Calculated properties

## tetragonal La2NiLiSb4 (space group P-4m2), +2% biaxial strain in the (100) plane, other dimensions held
revPBE results
DOS near E_F (about ±0.2 eV): 0.446 states/eV per atom

## cubic MnCoAlSi (space group F-43m), +1.5% uniaxial strain along [111]
vdW-DF-C09 results
remark: doubtful
DOS near E_F (about ±0.2 eV): 0.752 states/eV per atom

## Ni3Cu3Sn2 (space group Pmm2)
DFT-PBE results
DOS near E_F (about ±0.2 eV): 0.547 states/eV per atom

## CsN2 (space group I4/mmm)
DFT-PBEsol results
DOS near E_F (about ±0.2 eV): 0.626 states/eV per atom
⟨v_F⟩: 3.823 10⁵ m/s

## Ga2SbCl (space group P-6m2)
DFT-PBE results
DOS near E_F (about ±0.2 eV): 0.236 states/eV per atom

## trigonal SnPt2Se6 (space group P-3m1), +1% uniaxial strain along [0001]
DFT-r2SCAN results
DOS near E_F (about ±0.2 eV): 0.127 states/eV per atom

## orthorhombic Ta2Ag (space group Cmmm)
DFT-PBE results
DOS near E_F (about ±0.2 eV): 0.925 states/eV per atom

## rhombohedral Ti4WC5 (space group R-3m), -1% uniaxial strain along [0001]
DFT-PBE results
DOS near E_F (about ±0.2 eV): 0.250 states/eV per atom

## Sn2CSi (space group R3m)
DFT-PBE results
DOS near E_F (about ±0.2 eV): 0.200 states/eV per atom
⟨v_F⟩: 3.879 10⁵ m/s

## rhombohedral SnBiSbSe4 (space group R3m)
rev-vdW-DF2 results
DOS near E_F (about ±0.2 eV): 0.318 states/eV per atom

## monoclinic Pt4VSi3 (space group Pm)
WC results
remark: doubtful: it relaxed to a cell whose proportions differ from the given one's by over 8%
DOS near E_F (about ±0.2 eV): 0.542 states/eV per atom
spin polarisation near the Fermi level: 31.26 %
largest on-site spin moment: 1.648 μB

## CuSnO2 (space group I4mm)
DFT (LDA) results
DOS near E_F (about ±0.2 eV): 0.531 states/eV per atom
⟨v_F⟩: 3.169 10⁵ m/s

## B2 NiAl (space group Pm-3m), at 2.5 GPa
DFT-r2SCAN results
DOS near E_F (about ±0.2 eV): 0.395 states/eV per atom
⟨v_F⟩: 7.610 10⁵ m/s
melting temperature: 2159 K
lab value: NiAl (B2, Pm-3m) at ambient pressure: melting point 1682 °C (DTA)

## cubic Pt2MnGa (space group Fm-3m)
WC results
DOS near E_F (about ±0.2 eV): 0.513 states/eV per atom
⟨v_F⟩: 6.104 10⁵ m/s
spin polarisation near the Fermi level: -17.44 %
largest on-site spin moment: 3.584 μB

## orthorhombic HfCrTiN3 (space group Imm2)
PBE+rVV10L results
DOS near E_F (about ±0.2 eV): 0.355 states/eV per atom
spin polarisation near the Fermi level: -21.64 %
largest on-site spin moment: 2.359 μB

## TaTiRu2Co2 (space group Imm2), -4.5% biaxial strain in the (010) plane
DFT (LDA) results
DOS near E_F (about ±0.2 eV): 1.236 states/eV per atom

## orthorhombic WRu3 (space group Pmmm)
PBE+SOC results
DOS near E_F (about ±0.2 eV): 0.942 states/eV per atom
⟨v_F⟩: 4.131 10⁵ m/s

## trigonal WSnSe4 (space group P3m1)
DFT (LDA) results
DOS near E_F (about ±0.2 eV): 0.259 states/eV per atom

## orthorhombic Pt2InP (space group Pmn21), +1% uniaxial strain along [001]
DFT (LDA) results
DOS near E_F (about ±0.2 eV): 0.304 states/eV per atom

## tetragonal Ba2TiTaO6 (space group P4/mmm)
DFT-PBE results
DOS near E_F (about ±0.2 eV): 0.248 states/eV per atom
spin polarisation near the Fermi level: 7.59 %

## Hg2O (space group Pn-3m)
DFT-PBEsol results
remark: doubtful
DOS near E_F (about ±0.2 eV): 0.319 states/eV per atom

## rhombohedral ordered PbGe0.5Sn0.5 (space group R3m)
SCAN results
DOS near E_F (about ±0.2 eV): 0.254 states/eV per atom

## TiSnTe4 (space group P2/m), at 4 GPa
r2SCAN+D3(BJ) results
DOS near E_F (about ±0.2 eV): 0.396 states/eV per atom

## B2 MgAg, at 4 GPa
DFT-PBEsol results
DOS near E_F (about ±0.2 eV): 0.270 states/eV per atom
⟨v_F⟩: 12.82 10⁵ m/s
direction-averaged ω_p: 8.634 eV
direction-averaged ρλ: 8.947 10⁻¹⁶ Ω m²

## Hf3TiN4 (space group R-3m), +3% biaxial strain in the (0001) plane
DFT-PBE results
DOS near E_F (about ±0.2 eV): 0.328 states/eV per atom

## B20 CrSi
DFT-PBEsol results
DOS near E_F (about ±0.2 eV): 1.053 states/eV per atom

## Cu3Co (space group P4/mmm)
LDA (VWN) results
DOS near E_F (about ±0.2 eV): 0.893 states/eV per atom
⟨v_F⟩: 2.988 10⁵ m/s
spin polarisation near the Fermi level: -61.99 %
largest on-site spin moment: 1.406 μB

## NiTe2 (space group P-3m1), on the lattice of PdTe2
DFT (LDA) results
DOS near E_F (about ±0.2 eV): 0.568 states/eV per atom
⟨v_F⟩: 4.973 10⁵ m/s

## tetragonal NaAgHgO2 (space group I4mm), at 5 GPa
DFT-PBE results
DOS near E_F (about ±0.2 eV): 0.118 states/eV per atom

## tetragonal Zr2HF (space group P-4m2), at 6 GPa
DFT-r2SCAN results
DOS near E_F (about ±0.2 eV): 0.393 states/eV per atom

## rhombohedral Sb, +2.4% biaxial strain in the (0001) plane, other dimensions held
DFT (LDA) results
remark: doubtful: the k-mesh, or the interpolation on it, may be too coarse
DOS near E_F (about ±0.2 eV): 0.067 states/eV per atom

## tetragonal Nb4N3
DFT-PBE results
DOS near E_F (about ±0.2 eV): 0.403 states/eV per atom